crystal, symmetry, system, theory, remark, lowest plasmon energy for the electric field along the most conductive direction or averaged over directions [eV]
CrB-type nickel monoboride, -, -, "r²SCAN, for the best-conducting or the mean polarisation", -, 23.29
tetragonal In2Au3Li6Sb, "I-4m2, tetragonal", -, "r²SCAN, for the best-conducting or the mean polarisation", above a zero of ε1 at 2.31 eV that is too damped to count, 11.08
tetragonal Tl3MgCa2, "P4/mmm, tetragonal", "wavelength: 250, thickness: 10", "PBE, for the best-conducting or the mean polarisation", -, 9.99
cubic antiperovskite InNi3C, -, "wavelength: 633, thickness: 10", "PBEsol, for the best-conducting or the mean polarisation", above a zero of ε1 at 1.26 eV that is too damped to count, 14.67
tetragonal Nb3B2, "P4/mbm, tetragonal", -, "r²SCAN, for the best-conducting or the mean polarisation", -, 22.46
tetragonal Ti2HfScN4, "P4/mmm, tetragonal", -, "r²SCAN, for the best-conducting or the mean polarisation", -, 2.46
cubic Al2NiLi, "Fm-3m, cubic", -, "r²SCAN, for the best-conducting or the mean polarisation", -, 1.79
SrCuGa, P-6m2, -, "r²SCAN, for the best-conducting or the mean polarisation", above a zero of ε1 at 3.37 eV that is too damped to count, 10.72